Relaxed structures from a DFT study of O2 adsorbed on Al/Cu-terminated η2-CuAl(001) (axes b < c < a)

They can include metastable forms and reference structures, such as a clean host or a free molecule. Learned potentials proposed many of the starting structures, and made any amorphous part.

A slab (Al60Cu55O2), relaxed in rev-vdW-DF2 with the first 80 atoms held:
117
Lattice="11.861 0 0 -5.7262 10.3872 0 0 0 25" pbc="T T F"
Al 3.222 1.439 6
Cu 5.719 1.651 6.026
Al -0.295 3.516 6
Cu 2.202 3.728 6.026
Al 8.048 5.594 6
Cu -1.315 5.806 6.026
Al 4.531 7.671 6
Cu 7.028 7.883 6.026
Al 1.013 9.749 6
Cu 3.511 9.961 6.026
Al 8.217 1.863 6.053
Al 4.699 3.94 6.053
Al 1.182 6.018 6.053
Al -2.335 8.095 6.053
Al 6.008 10.173 6.053
Cu 1.074 1.818 7.314
Cu 9.417 3.895 7.314
Cu 5.9 5.973 7.314
Cu 2.382 8.05 7.314
Cu -1.135 10.128 7.314
Cu 10.333 1.429 7.399
Cu 6.815 3.507 7.399
Cu 3.298 5.584 7.399
Cu -0.219 7.662 7.399
Cu -3.737 9.739 7.399
Al 5.745 1.694 8.638
Al 2.228 3.772 8.638
Al -1.29 5.849 8.638
Al 7.054 7.926 8.638
Al 3.536 10.004 8.638
Al 2.954 0.985 8.86
Al -0.563 3.063 8.86
Al 7.78 5.14 8.86
Al 4.263 7.217 8.86
Al 0.745 9.295 8.86
Al 0.163 0.276 9.083
Al 8.507 2.353 9.083
Al 4.989 4.431 9.083
Al 1.472 6.508 9.083
Al -2.046 8.586 9.083
Cu 7.436 0.541 10.321
Cu 3.919 2.618 10.321
Cu 0.401 4.696 10.321
Cu -3.116 6.773 10.321
Cu 5.227 8.851 10.321
Cu 4.834 0.152 10.406
Cu 1.317 2.229 10.406
Cu -2.201 4.307 10.406
Cu 6.143 6.384 10.406
Cu 2.625 8.462 10.406
Al 9.552 0.107 11.668
Cu 0.189 0.319 11.694
Al 2.686 0.531 11.72
Al 6.035 2.185 11.668
Cu 8.532 2.397 11.694
Al -0.832 2.608 11.72
Al 2.517 4.262 11.668
Cu 5.015 4.474 11.694
Al 7.512 4.686 11.72
Al -1 6.34 11.668
Cu 1.497 6.551 11.694
Al 3.995 6.763 11.72
Al -4.518 8.417 11.668
Cu -2.02 8.629 11.694
Al 0.477 8.841 11.72
Cu 7.404 0.486 12.982
Cu 3.886 2.564 12.982
Cu 0.369 4.641 12.982
Cu -3.148 6.718 12.982
Cu 5.195 8.796 12.982
Cu 4.802 0.097 13.067
Cu 1.284 2.175 13.067
Cu -2.233 4.252 13.067
Cu 6.111 6.33 13.067
Cu 2.593 8.407 13.067
Al 0.214 0.362 14.305
Al 8.557 2.44 14.305
Al 5.04 4.517 14.305
Al 1.523 6.595 14.305
Al -1.995 8.672 14.305
Al 5.785 1.766 14.529
Al -1.271 5.932 14.527
Al 7.095 8.001 14.531
Al 3.571 10.071 14.53
Al 2.268 3.773 14.582
Al -0.572 3.089 14.707
Al 4.297 7.277 14.723
Al 3.013 1.013 14.759
Al 7.803 5.191 14.76
Al 0.771 9.337 14.761
Cu 0.632 5.064 15.987
Cu 3.21 5.482 15.962
Cu 10.247 1.28 16.069
Cu 6.729 3.367 16.079
Cu -0.262 7.494 16.09
Cu -3.823 9.613 16.085
Cu 7.686 0.953 16.186
Cu 4.15 3.076 16.2
Cu -2.85 7.209 16.191
Cu 5.482 9.296 16.183
Al 0.604 1.05 17.124
Al 8.934 3.068 17.112
Al 5.363 5.124 17.148
Al -1.624 9.299 17.113
Cu -0.474 3.226 17.189
Cu 4.338 7.347 17.206
Cu 3.028 1.201 17.271
Al 5.507 1.295 17.297
Cu 7.879 5.293 17.262
Al -1.447 5.481 17.331
Al 6.81 7.53 17.29
Cu 0.836 9.379 17.274
Al 3.26 9.522 17.269
Al 1.82 6.944 17.515
Al 2.021 3.61 17.585
O 2.277 4.688 18.997
O 1.469 5.924 18.955

A slab (Al60Cu55O2), relaxed in rev-vdW-DF2 with the first 80 atoms held:
117
Lattice="11.861 0 0 -5.7262 10.3872 0 0 0 25" pbc="T T F"
Al 3.222 1.439 6
Cu 5.719 1.651 6.026
Al -0.295 3.516 6
Cu 2.202 3.728 6.026
Al 8.048 5.594 6
Cu -1.315 5.806 6.026
Al 4.531 7.671 6
Cu 7.028 7.883 6.026
Al 1.013 9.749 6
Cu 3.511 9.961 6.026
Al 8.217 1.863 6.053
Al 4.699 3.94 6.053
Al 1.182 6.018 6.053
Al -2.335 8.095 6.053
Al 6.008 10.173 6.053
Cu 1.074 1.818 7.314
Cu 9.417 3.895 7.314
Cu 5.9 5.973 7.314
Cu 2.382 8.05 7.314
Cu -1.135 10.128 7.314
Cu 10.333 1.429 7.399
Cu 6.815 3.507 7.399
Cu 3.298 5.584 7.399
Cu -0.219 7.662 7.399
Cu -3.737 9.739 7.399
Al 5.745 1.694 8.638
Al 2.228 3.772 8.638
Al -1.29 5.849 8.638
Al 7.054 7.926 8.638
Al 3.536 10.004 8.638
Al 2.954 0.985 8.86
Al -0.563 3.063 8.86
Al 7.78 5.14 8.86
Al 4.263 7.217 8.86
Al 0.745 9.295 8.86
Al 0.163 0.276 9.083
Al 8.507 2.353 9.083
Al 4.989 4.431 9.083
Al 1.472 6.508 9.083
Al -2.046 8.586 9.083
Cu 7.436 0.541 10.321
Cu 3.919 2.618 10.321
Cu 0.401 4.696 10.321
Cu -3.116 6.773 10.321
Cu 5.227 8.851 10.321
Cu 4.834 0.152 10.406
Cu 1.317 2.229 10.406
Cu -2.201 4.307 10.406
Cu 6.143 6.384 10.406
Cu 2.625 8.462 10.406
Al 9.552 0.107 11.668
Cu 0.189 0.319 11.694
Al 2.686 0.531 11.72
Al 6.035 2.185 11.668
Cu 8.532 2.397 11.694
Al -0.832 2.608 11.72
Al 2.517 4.262 11.668
Cu 5.015 4.474 11.694
Al 7.512 4.686 11.72
Al -1 6.34 11.668
Cu 1.497 6.551 11.694
Al 3.995 6.763 11.72
Al -4.518 8.417 11.668
Cu -2.02 8.629 11.694
Al 0.477 8.841 11.72
Cu 7.404 0.486 12.982
Cu 3.886 2.564 12.982
Cu 0.369 4.641 12.982
Cu -3.148 6.718 12.982
Cu 5.195 8.796 12.982
Cu 4.802 0.097 13.067
Cu 1.284 2.175 13.067
Cu -2.233 4.252 13.067
Cu 6.111 6.33 13.067
Cu 2.593 8.407 13.067
Al 0.214 0.362 14.305
Al 8.557 2.44 14.305
Al 5.04 4.517 14.305
Al 1.523 6.595 14.305
Al -1.995 8.672 14.305
Al 5.795 1.768 14.522
Al 7.087 7.998 14.546
Al 3.58 10.074 14.529
Al 2.27 3.775 14.588
Al -1.331 5.9 14.562
Al -0.577 3.05 14.675
Al 7.759 5.183 14.733
Al 3.021 1.014 14.763
Al 4.279 7.302 14.755
Al 0.785 9.361 14.763
Cu 0.539 5.029 15.869
Cu 3.221 5.498 15.957
Cu -0.23 7.492 15.968
Cu 10.255 1.268 16.072
Cu 6.763 3.342 16.075
Cu -3.793 9.612 16.09
Cu 7.701 0.917 16.191
Cu 4.163 3.077 16.206
Cu -2.833 7.188 16.162
Cu 5.511 9.295 16.201
Al 0.619 1.043 17.129
Al 8.97 3.068 17.141
Al 5.409 5.111 17.122
Al -1.577 9.26 17.103
Cu -0.445 3.215 17.156
Cu 7.904 5.282 17.235
Cu 4.425 7.338 17.244
Cu 3.054 1.197 17.282
Al 5.538 1.257 17.28
Al 6.88 7.54 17.333
Cu 0.894 9.255 17.309
Al 3.293 9.506 17.288
Al 2.04 3.706 17.542
Al -1.485 5.535 17.608
Al 1.071 6.584 18.053
O 2.236 5.285 18.332
O -0.47 6.272 18.806
